Simulation summary

| Crystal | Space group | Functional | Conduction-band effective mass [m0] |
|---|---|---|---|
| AlCdInO₄ | R3m | DFT-PBEsol | 0.22 |
| MgCd₂Zn₂Te₅ | R3m | DFT-PBEsol | 0.09 |